Within r2SCAN+rVV10, from the Fermi surface, Sr14Ge11N6 (Pmn21) is found to have a mean plasma frequency of 1.89 eV.

Within r2SCAN+rVV10, from the Fermi surface, Hg4Sb2ONF12 (F-43m, No. 216) is found to have a mean plasma frequency of 2.34 eV.

Within r2SCAN, from the Fermi surface, Ta10Ga5GeC2 (Amm2, No. 38) is found to have a mean plasma frequency of 2.59 eV.

Within r2SCAN, from the Fermi surface, BaNi2Ge (P6_3/mmc, No. 194) is found to have a mean plasma frequency of 4.89 eV.

Within r2SCAN+rVV10, from the Fermi surface, KAu8Ga14 (I4/mmm, No. 139) is found to have a mean plasma frequency of 5.41 eV.

Within r2SCAN+rVV10, from the Fermi surface, NaZn2Bi2 (P-3m1, No. 164) is found to have a mean plasma frequency of 3.85 eV.

Zr4O7F (P-43m, No. 215) was studied in r2SCAN, from the Fermi surface, where its mean plasma frequency equals 1.68 eV.

In6Sn5 (I4/mmm) was studied in r2SCAN, from the Fermi surface, where its mean plasma frequency equals 8.62 eV.

Ta2WTc (Fm-3m, No. 225) was studied in r2SCAN, from the Fermi surface, where its mean plasma frequency equals 6.66 eV.

tetragonal SnP was studied in r2SCAN, from the Fermi surface, where its mean plasma frequency equals 7.41 eV.

Ag3CdIn4 (R-3m) was studied in r2SCAN+rVV10, from the Fermi surface, where its mean plasma frequency equals 8.49 eV.

MgAlB4 (Immm, No. 71) was studied in r2SCAN, from the Fermi surface, where its mean plasma frequency equals 6.97 eV.

Within r2SCAN, from the Fermi surface, LiCu2Ge (Fm-3m, No. 225) is found to have a mean plasma frequency of 7.78 eV.

Within r2SCAN+rVV10, from the Fermi surface, Ca2ZrNbO6 (P2_1/c, No. 14) is found to have a mean plasma frequency of 0.57 eV.

TaO2 (C2/m, No. 12) was studied in r2SCAN+rVV10, from the Fermi surface, where its mean plasma frequency equals 2.42 eV.

Within PBEsol, from the Fermi surface, Ti2GaN (P63/mmc) is found to have a mean plasma frequency of 3.64 eV.

Within r2SCAN, from the Fermi surface, ScZr5Be2B10 (Amm2, No. 38) is found to have a mean plasma frequency of 4.38 eV.

Within r2SCAN, from the Fermi surface, HfTa3N4 (P-6m2, No. 187) is found to have a mean plasma frequency of 3.61 eV.

SnBiSb2 (R-3m, No. 166) was studied in r2SCAN+rVV10, from the Fermi surface, where its mean plasma frequency equals 8.41 eV.

Within r2SCAN, from the Fermi surface, CaCu4P2 (R-3m) is found to have a mean plasma frequency of 3.10 eV.

Within r2SCAN, from the Fermi surface, ordered Hf0.5Ti0.5N (R-3m, No. 166) is found to have a mean plasma frequency of 6.98 eV.

Within r2SCAN+rVV10, from the Fermi surface, Cu3Au2 (I4/mmm, No. 139) is found to have a mean plasma frequency of 8.18 eV.

CsIn3F6 (Fm-3m, No. 225) was studied in r2SCAN+rVV10, from the Fermi surface, where its mean plasma frequency equals 1.08 eV.

Nb6NiIn (Pm-3, No. 200) was studied in r2SCAN, from the Fermi surface, where its mean plasma frequency equals 3.56 eV.

Cu3SeS2 (Imm2, No. 44) was studied in r2SCAN, from the Fermi surface, where its mean plasma frequency equals 5.17 eV.

Within r2SCAN, from the Fermi surface, Sc3HfN4 (C2/m, No. 12) is found to have a mean plasma frequency of 4.78 eV.

Sn2SbSe (R-3m, No. 166) was studied in r2SCAN+rVV10, from the Fermi surface, where its mean plasma frequency equals 6.30 eV.

Within r2SCAN, from the Fermi surface, B2 ZrCo is found to have a mean plasma frequency of 5.11 eV.

Within r2SCAN, from the Fermi surface, MgCu4Sb2 (P4/mmm) is found to have a mean plasma frequency of 2.97 eV.

ScHfN2 (R-3m, No. 166) was studied in r2SCAN, from the Fermi surface, where its mean plasma frequency equals 6.63 eV.

Within r2SCAN, from the Fermi surface, MgAuZn2 (F-43m, No. 216) is found to have a mean plasma frequency of 8.81 eV.

CaTi3N4 (R-3m, No. 166) was studied in r2SCAN, from the Fermi surface, where its mean plasma frequency equals 3.78 eV.